We ran r²SCAN on the (0001) facet of Sr₂CuZnO₂Se₂ (P3m1, no. 156) (outermost layer Cu, subsurface Se) and found that its work function φ is 5.56 eV.
When the (101̄) facet of Nb₁₅MoO₄₁ (C2, no. 5) (outermost layer O, subsurface Nb (out of NbO₂), O, O (out of NbO), Nb (out of NbO), O, O (out of NbO), O, Nb (out of NbO), O, 2 O (out of NbO₂) and Nb) is calculated with r²SCAN, the work function φ is 6.30 eV.